{"formula": "Ge (germanium)", "sg": "I4/mmm", "case": "(110) facet, 12.2 Å film, hydrogen-capped", "xc": "AM05", "IP [eV]": 4.25}
{"formula": "Al4 As1 N1 P2", "sg": "Pm", "xc": "GFN1-xTB (tight binding)", "volume per atom [Å³/atom]": 19.2}